{"compound": "a-In–Ga–Zn–O with cation ratio In:Ga:Zn = 10:1:1", "system": "O atom (neighbours Zn at 1.98 Å (which has 5 O), In at 2.19 Å (5 O), In at 2.24 Å (6 O), In at 2.37 Å (6 O); 2.38 Å from the defect) at an O vacancy (charge +2; the missing O was bonded to 2 In and 1 Zn; nearest metals In at 2.1 Å, Zn at 2.2 Å, In at 2.6 Å, In at 3.3 Å and In at 3.4 Å)", "method": "LAK on r2SCAN geometries", "remark": "such values missed their lab check; a learned potential made the glass", "¹⁷O C_Q [MHz]": 3.44, "EFG asymmetry parameter η": 0.87}
{"compound": "a-SiO2 with a surface OH coverage of 4.1 per nm²", "system": "reaction [C5H7O2]* + MoF6 → F* + [C5H7O2]MoF5* at a full inhibitor layer of acetylacetone (enol) (bound by Hacac → C5H7O2* + H*; 0.7 per nm²), 1.45 nm² cell, gas at 10 Pa", "method": "transition-state theory on optB88-vdW//r2SCAN+rVV10", "remark": "not checked against measurements; a product has no bond to the surface, and might desorb; an unconfirmed saddle; one patch of a glass that a learned potential made; other bonds change too; the product can fall back, so it assumes a further step that takes 1 s; the slab has a lower form; with estimated vibrations", "log10 of the net turnover frequency in s⁻¹ at 250 °C, neglecting competing reactions": -4.0, "log10 of the net turnover frequency in s⁻¹ at 400 °C, neglecting competing reactions": -5.8, "log10 of the net turnover frequency in s⁻¹ at 550 °C, neglecting competing reactions": -7.0}